Simulation summary

WMo2S2Se4, neutral Mo vacancy (next to 6 Se) in a sheet, 27-atom cell, from the pure elements by DFT-LDA (remark: doubtful: it includes the strain energy of another functional's geometry) => ΔEf 5.9 eV